| Crystal | Case | Theory | Remark | Isotropic hyperfine coupling constant of ¹⁷⁷Hf [MHz] | Dipolar ¹⁷⁷Hf hyperfine coupling constant T (A∥ = a_iso + 2T) [MHz] |
|---|---|---|---|---|---|
| ferroelectric orthorhombic HfO₂ | W_Hf, charge -1, spin 3/2, about C1 symmetry, nucleus: Hf with 7 O at 2.05 to 2.22 Å, 3.4 Å from the atom with the most spin | HSE06 hybrid DFT | hardly checked against measurements for such a metal; the electron may be partly the host's own; the isotropic part lacks core polarization | 8.91 | -0.22 |